Calculated properties

Task: estimate the r2SCAN+rVV10 result for LiGaTeS in I212121.
Answer: volume 24 Å³ per atom

Q: What does r2SCAN give for BaBe2O4Zn in No. 190?
A: The calculated band gap is 3.3 eV.

Task: estimate the r2SCAN, harmonic result for CaZr5O11 in Cmcm.
Answer: top of the phonon spectrum by r2SCAN 850 cm⁻¹, lowest frequency by r2SCAN among the waves that double the primitive cell (negative if imaginary) 27 cm⁻¹ and ratio of the lowest phonon gap's upper edge to its lower (1 if there is no gap) by r2SCAN 1

Task: estimate the r2SCAN with spin-orbit coupling result for K2Pd3Se4 in No. 70 (temperature: 600, doping: 19).
Answer: conductivity mass with 10¹⁹ electrons per cm³ at 600 K 0.94 mₑ, peak power factor with electrons at 600 K for 10 fs 31.0 μW/(cm K²), peak power factor with electrons at 600 K for 10 fs along the best axis 42.9 μW/(cm K²), conductivity mass with 10¹⁹ holes per cm³ at 600 K 2.82 mₑ, peak power factor with holes at 600 K for 10 fs 14.6 μW/(cm K²) and peak power factor with holes at 600 K for 10 fs along the best axis 25.3 μW/(cm K²)

Task: estimate the AMSET without the carriers' screening of phonons (r2SCAN's bands fitted to HSE06's, with spin-orbit coupling) result for As3Ga3In2S3 in No. 157 (temperature: 900, bands: hse06, carriers: electrons, doping: 19).
Answer: mobility of electrons at 900 K by AMSET 70 cm²/(V s), mobility of electrons at 900 K by AMSET along the second-best axis 56 cm²/(V s), share of polar phonons in the pure crystal's scattering of electrons at 900 K 97 %, rate at which polar phonons scatter electrons in the pure crystal at 900 K 89.8 per ps, mobility with 10¹⁹ electrons per cm³ at 900 K by AMSET 55 cm²/(V s) and conductivity with 10¹⁹ electrons per cm³ at 900 K by AMSET 89 S/cm

Task: estimate the r2SCAN result for CdGaSbTe in R3m.
Answer: electron-phonon coupling λ with 0.1 holes per atom in r2SCAN 0.31, logarithmic mean energy of the phonons that couple with 0.1 holes per atom in r2SCAN 8.8 meV, superconducting temperature by anisotropic theory with 0.1 holes per atom in r2SCAN 0.0 K and superconducting temperature with 0.1 holes per atom in r2SCAN 0.0 K

Task: estimate the r2SCAN result for Ca2OSe in No. 59.
Answer: lattice thermal conductivity in its best direction at 300 K by the Boltzmann equation in r2SCAN 8.25 W/(m K)

Task: estimate the r2SCAN result for a (11-3)-oriented surface of LiNd2O6Os in No. 14.
Answer: surface energy 1.3 J/m²

Task: estimate the r2SCAN result for MgZnS2 in P-4m2.
Answer: Debye mean of the sound speeds 3.28 km/s, highest sound speed in any direction 6.27 km/s, lowest sound speed in any direction 2.20 km/s, acoustic impedance of a polycrystal 17.7 MRayl and least lattice thermal conductivity at 300 K by Cahill's model 0.77 W/(m K)

Task: estimate the r2SCAN's bands fitted to HSE06's (with spin-orbit coupling) result for MgZn3Se4 in I-42m.
Answer: band gap of the bands used, in HSE06 with spin-orbit coupling 2.50 eV

Q: What does r2SCAN+rVV10 give for AgInS4Si in No. 82?
A: The net moment is 0.0 μB per atom.

Q: What does HSE06 give for ordered ZnTe0.25Se0.75 in No. 160?
A: The energy of formation is -0.8 eV per atom.

Task: estimate the Boltzmann equation in PET-MAD, on a structure that the potential relaxed and DFT didn't, with Al's mass set to 115 result for AlSe3Si in No. 162 (temperature: 300, grain: 20, mass of: Al, mass: 115.0).
Answer: mean lattice thermal conductivity in grains of 20 nm at 300 K by the Boltzmann equation in a learned potential, with one element's mass changed 1.40 W/(m K)

Task: estimate the r2SCAN result for Cs2Li2O4Si in No. 2.
Answer: net moment 0.0 μB per atom

Q: What does r2SCAN give for NaO12Ru2Sr7 in No. 155?
A: The calculated band gap is 0.0 eV.

Task: estimate the r2SCAN result for Nb3NiSi3 in No. 12.
Answer: density 6.89 g/cm³, energy above competing phases 41 meV/atom, cohesive energy 6.10 eV/atom and states at Fermi level 0.49 per eV per atom